DFT results

| Crystal | Space group | Case | Theory | ΔE_sub [eV] |
|---|---|---|---|---|
| tetragonal HfTi4N4 | I4/m | substitutional Pb impurity at the Ti site, substitution level 1/16 | DFT-r2SCAN | 7.80 |
| β-GaSe | P63/mmc | Li substituting for Ga, 1 in 16 | PET-OMat-S+D3(BJ) (machine-learned potential) | 0.77 |